Calculated properties

gas-phase reaction GeH2 → Ge + H2; ωB97M-V//PBE0-D3(BJ) (remark: not checked against measurements); 298 K reaction enthalpy: 125.0 kJ mol⁻¹; ΔG_rxn at 298 K and 1 bar: 102 kJ mol⁻¹; ΔG_rxn at 500 K and 1 bar: 85 kJ mol⁻¹; ΔG_rxn at 700 K and 1 bar: 66 kJ mol⁻¹
gas-phase reaction SiMe3(NEt2) + NH3 → SiMe3(NH2) + HNEt2; r2SCAN-D4//PBE0-D3(BJ) (remark: not checked against measurements); 298 K reaction enthalpy: -5.6 kJ mol⁻¹
gas-phase reaction BH2(SiMe3) → BH + SiHMe3; ωB97M(2)//PBE0-D3(BJ) (remark: not checked against measurements); 298 K reaction enthalpy: 315.9 kJ mol⁻¹
gas-phase oxidative addition of NH₃ to Ru(tmm)(CO)₂ to give RuH(NH₂)(tmm)(CO)₂, tmm: trimethylenemethane; PW6B95-D3(BJ)//ωB97X-D3(BJ) (remark: the same calculation in ωB97M-V missed its lab check on transition metals' reaction enthalpies; a species has a lower, rearranged form); ΔHr(T = 298 K): 100.1 kJ mol⁻¹